C40 TaSi2 (space group P6422), (0001) surface, 6.6 Å film
functional: GGA-PBEsol
work function φ: 4.3 eV
measured: TaSi2 (P6222): work function 4.71 eV (298 K)

CdI2-type Br$_2$Mg, atomically thin sheet, 3 layers
functional: PET-OMat-S+D3(BJ) (machine-learned potential)
cleavage energy E$_{cl}$: 0.2 J/m²

(100)-oriented Hf$_5$N$_6$Zr surface (space group C2/m, #12), 20.3 Å film
functional: r²SCAN
work function φ: 2.1 eV

Ge$_4$Se$_3$Sn$_2$Te$_3$ (space group Cm, #8)
functional: GGA-PBEsol
remark: doubtful
lattice parameter a: 7.131 Å
c: 7.326 Å

(010)-oriented Ge$_2$N$_2$O surface (space group Cc, #9), 8.1 Å film
functional: GGA-PBE
remark: doubtful: it includes the strain energy of another functional's geometry
E$_{surf}$: 1.4 J/m²

ClHLi$_2$ (space group R$\bar{3}$m, #166)
functional: r²SCAN
electron effective mass: 0.48 m₀

Bi$_3$SbTe$_6$ (space group Pm, #6), atomically thin sheet, 1 layer
functional: HSE06@PBE
calculated band gap: 1.4 eV

(11$\bar{2}$0)-oriented SSe$_2$TeZn$_4$ surface (space group P3m1, #156), 8.0 Å film
functional: MACE-MPA-0 (machine-learned potential)
E$_{surf}$: 0.2 J/m²

HfN$_3$Ti$_2$ (space group P$\bar{3}$m1, #164)
functional: GGA-PBEsol
lattice parameter a: 3.060 Å
c: 7.425 Å

Mo$_4$Si$_8$Ti$_3$Zr (space group C2, #5), neutral Zr-on-Ti antisite (ZrTi) (site 1 of 2), 32-atom cell
functional: GGA-PBEsol
displacement d$_{max}$ of the most displaced host atom: 0.095 Å

HfS$_4$V (space group P2/m, #10)
functional: PBE+D3(BJ)
DOS near E$_F$ (about ±0.2 eV): 0.460 states/eV per atom
spin polarisation near the Fermi level: 86.97 %
largest single-site spin moment (m$_{max}$): 1.020 μB

ThReB4 (space group No. 65), (010) surface, t_film = 9.5 Å
functional: r²SCAN
calculated band gap: 0.0 eV

K$_2$NbO$_6$Ta (space group P4/mmm, #123), Cl substitutional on O (ClO) (next to 2 Ta), 8.33% Cl
functional: GGA-PBE
remark: doubtful
cell spin magnetic moment: 0.065 μB
largest single-site spin moment (m$_{max}$): 0.016 μB

GeMoSi$_5$W$_2$ (space group Cm, #8)
functional: GGA-PBEsol
DOS near E$_F$ (about ±0.2 eV): 0.099 states/eV per atom

Hf$_2$S$_8$TiZr, atomically thin sheet
functional: DFT-LDA
remark: doubtful: it includes the strain energy of another functional's geometry
mixing enthalpy ΔH$_{mix}$ with respect to Hf$_3$TiS$_8$ and Zr$_3$TiS$_8$ in the same 2D structure: 0.403 meV/atom

HfO$_8$V$_2$W (space group Pmmm, #47)
functional: GGA-PBEsol
volume: 11 Å³/atom

VIr3 (space group Pm-3m)
functional: GGA-PBEsol
lattice parameter a: 3.794 Å
ρ: 19.08 g cm⁻³
nearest-neighbor distance averaged over all atoms: 2.683 Å
closest atom–atom distance: 2.683 Å
measured: a = 3.812 Å (L1_2)

(010)-oriented As$_3$Ga$_5$P$_2$ surface (space group Cm, #8), 5.9 Å film
functional: GGA-PBEsol
VBM depth below vacuum: 5.2 eV

AlIn$_2$Sb$_3$ (space group P3m1, #156), neutral Sb-site vacancy (VSb) (next to 1 Al and 3 In), 24-atom cell, from the pure elements
functional: GGA-PBEsol
energy of formation: 2.2 eV

(001)-oriented CrB-type BNi surface, 7.5 Å film
functional: MACE-MPA-0 (machine-learned potential)
E$_{surf}$: 2.8 J/m²

AlGa$_3$In$_2$O$_{12}$Y$_2$ (space group R3, #146)
functional: GGA-PBEsol
heat of formation: -2.4 eV per atom

CSiZr$_2$ (space group Pmc2$_1$, #26)
functional: optB86b-vdW
DOS near E$_F$ (about ±0.2 eV): 0.243 states/eV per atom

Co2IrAl3 (space group P-3m1)
functional: SCAN
remark: doubtful: it includes the strain energy of another functional's geometry
ΔE$_{mix}$ vs. Pm$\bar{3}$m CoAl and Pm$\bar{3}$m IrAl: -14.17 meV/atom

(001)-oriented IrO$_2$ surface (space group P4$_2$/mnm, #136), 4.7 Å film
functional: GGA-PBE
DOS near E$_F$ (about ±0.2 eV): 1.060 states/eV per atom